Formula	Symmetry	Functional	Result
Fe7 Mn2	#164	r2SCAN	interband ε2 (3 eV) 14; interband ε2 (5 eV) 6.5
Ca6 Mg1 Ni1	#166	r2SCAN	interband ε2 (3 eV) 2.3; interband ε2 (5 eV) 2.4
Mg1 Sb1 Sn1	#11	r2SCAN+rVV10	interband ε2 (0.5 eV) 19; interband ε2 (0.75 eV) 12; interband ε2 (1 eV) 8.5; interband ε2 (1.25 eV) 9.0; interband ε2 (1.5 eV) 13; interband ε2 (2 eV) 16
MoPt2Au	P4/mmm	r2SCAN	interband ε2 (0.5 eV) 86; interband ε2 (0.75 eV) 59; interband ε2 (1 eV) 49; interband ε2 (1.25 eV) 34; interband ε2 (1.5 eV) 30; interband ε2 (2 eV) 27
Hf2 Nb1 Rh1	#123	r2SCAN	interband ε2 (3 eV) 14; interband ε2 (5 eV) 12
Al4 Ba1 Sr1	#44	r2SCAN	interband ε2 (0.5 eV) 24; interband ε2 (0.75 eV) 18; interband ε2 (1 eV) 19; interband ε2 (1.25 eV) 27; interband ε2 (1.5 eV) 34; interband ε2 (2 eV) 30
As1 Ge2 La6 S3	#12	r2SCAN+rVV10	interband ε2 (0.5 eV) 2.3; interband ε2 (0.75 eV) 5.4; interband ε2 (1 eV) 9.0; interband ε2 (1.25 eV) 9.9; interband ε2 (1.5 eV) 9.4; interband ε2 (2 eV) 6.5
Al2 Ca1 Pt2	#129	r2SCAN	interband ε2 (3 eV) 6.6; interband ε2 (5 eV) 6.4